Calculated properties

olivine-type Ca$_{2}$SiSe$_{4}$ was studied in r2SCAN+U ΔSCF, scaled to measurement, where its estimated energy of Eu²⁺'s lowest 4f-5d absorption equals 2.30 eV.

cubic K$_{2}$SiF$_{6}$ (Fm$\bar{3}$m, #225) was studied in r2SCAN+U ΔSCF, scaled to measurement, where its estimated energy of Eu²⁺'s lowest 4f-5d absorption equals 3.90 eV.

Within r2SCAN+U ΔSCF, scaled to measurement, monoclinic CsBa$_{2}$Br$_{3}$Cl$_{2}$ (P2$_{1}$/c, #14) is found to have an estimated energy of Eu²⁺'s lowest 4f-5d absorption of 3.06 eV.

K5AlO4 (I222) was studied in r2SCAN+U ΔSCF, scaled to measurement, where its estimated energy of Eu²⁺'s lowest 4f-5d absorption equals 1.48 eV.

tetragonal BaBrCl (P4/nmm, #129) was studied in r2SCAN+U ΔSCF, scaled to measurement, where its estimated energy of Eu²⁺'s lowest 4f-5d absorption equals 3.26 eV.

Within r2SCAN+U ΔSCF, scaled to measurement, CsBaBr3 (Pnma) is found to have an estimated energy of Eu²⁺'s lowest 4f-5d absorption of 3.06 eV.

hexagonal Ba$_{3}$(BO$_{3}$)P (P6$_{3}$/mmc, #194) was studied in r2SCAN+U ΔSCF, scaled to measurement, where its estimated energy of Eu²⁺'s lowest 4f-5d absorption equals 2.31 eV.

tetragonal Rb$_{6}$Ba$_{3}$P$_{4}$S$_{16}$ (P$\bar{4}$2m, #111) (site: Ba1) was studied in r2SCAN+U ΔSCF, scaled to measurement, where its estimated energy of Eu²⁺'s lowest 4f-5d absorption equals 2.85 eV.

Within r2SCAN+U ΔSCF, scaled to measurement, α-Sr$_{3}$(PO$_{4}$)$_{2}$ is found to have an estimated energy of Eu²⁺'s lowest 4f-5d absorption of 3.30 eV.

Within r2SCAN+U ΔSCF, scaled to measurement, BaCaSiO4 (Pnma) is found to have an estimated energy of Eu²⁺'s lowest 4f-5d absorption of 3.24 eV.

Within r2SCAN+U ΔSCF, scaled to measurement, RbBF4 (P-43m) is found to have an estimated energy of Eu²⁺'s lowest 4f-5d absorption of 3.61 eV.

Within r2SCAN+U ΔSCF, scaled to measurement, SrAl2S4 (P21) is found to have an estimated energy of Eu²⁺'s lowest 4f-5d absorption of 2.94 eV.

orthorhombic RbKS (Pnma, #62) was studied in r2SCAN+U ΔSCF, scaled to measurement, where its estimated energy of Eu²⁺'s lowest 4f-5d absorption equals 2.64 eV.

rock-salt KBr (Fm-3m) was studied in r2SCAN+U ΔSCF estimate, scaled to measurement, where its estimated energy of Eu²⁺'s lowest 4f-5d absorption equals 3.11 eV.